At the r2SCAN+rVV10 with HSE06 band edges level, antisite Th on the Sr sublattice (Th$_\text{Sr}$) in Rb$_2$SrThS$_4$ (space group P2/m) (growth conditions most conducive to defect formation) (remark: further charges may be stable) shows a formation energy in the +2 charge state with the Fermi level at the valence band maximum of -5.18 eV and a formation energy in the +1 charge state with the Fermi level at the valence band maximum of -2.63 eV.